## bare (100) face of TiN, surface Ti atom (bonded to 5 N, and to Cl of the adsorbate; 0.1 Å below the adsorbate-free surface's top heavy atom; one of 3 alike) beside reacted SiHCl3 (split into Cl2HSi (on Ti) and Cl (on Ti)), coverage 0.86 per nm²
PBEsol ΔSCF on r2SCAN+rVV10 geometries results
remark: its lab check passed, but had no case like this; other products may be lower
Ti 2p3/2 chemical shift referenced to the substrate's own Ti 2p3/2 line: 0.19 eV